Calculated properties

thermal ALD of NiAl on Al/Ni-terminated NiAl(110) from Ni(dmap)2, then AlH(CH3)2, doses: 10 Pa for 2 s then 100 Pa for 10 s, with 5 s purges, dmap: 1-dimethylamino-2-propoxide | a mean-field microkinetic model on optB88-vdW//rev-vdW-DF2 (worse than guessing on published processes) (remark: this model missed its lab check; growth from the precursor alone may be false; the model has no sink for the precursor's carbon, so any that stays limits growth; saturation is unsure, as dense layers rebuild the surface; unlimited, CVD-like growth from an endless supply of gas, off the film's composition, with solid C favoured) | net Al atom uptake per ALD cycle at 200 °C: 0.090 atoms/nm² | net Ni atom uptake per ALD cycle at 200 °C: 2.8 atoms/nm²